r2SCAN run on FeTeSe (Pmn2₁) finished: largest atomic moment = 3.17 μB, magnetisation = 0.00 T, size of the spin polarisation at Fermi level = 0.00 %, lead of parallel spins over the best other order = -11 meV per magnetic atom
r2SCAN+U run on CaCu₃TiTc₃O₁₂ (R3̄) (remark: the magnetic order is undecided) finished: largest atomic moment = 1.57 μB, magnetisation = 0.00 T, lead of parallel spins over the best other order = -121.2 meV per magnetic atom
r2SCAN run on VCrGe2 (Cm) finished: largest atomic moment = 2.66 μB, magnetisation = 0.00 T, size of the spin polarisation at Fermi level = 0.00 %
r2SCAN run on FeHf₂ZrN₅ (P6₃/mmc) finished: largest atomic moment = 3.01 μB, magnetisation = 0.00 T, size of the spin polarisation at Fermi level = 0.00 %, lead of parallel spins over the best other order = -391 meV per magnetic atom
r2SCAN+U run on BaSrTiF₆ (P2/c) finished: largest atomic moment = 1.38 μB, magnetisation = 0.00 T, lead of parallel spins over the best other order = -1 meV per magnetic atom
r2SCAN run on Ni10Co7Fe6Si7O40 (Pm) (remark: the magnetic order is undecided) finished: largest atomic moment = 3.74 μB, magnetisation = 0.00 T, size of the spin polarisation at Fermi level = 0.00 %, lead of parallel spins over the best other order = -109 meV per magnetic atom
r2SCAN run on BaCoGaN₂ (C2/c) finished: largest atomic moment = 1.63 μB, magnetisation = 0.00 T, lead of parallel spins over the best other order = -10 meV per magnetic atom
r2SCAN run on Sr5VSb4 (R3) (remark: the magnetic order is undecided) finished: largest atomic moment = 2.49 μB, magnetisation = 0.00 T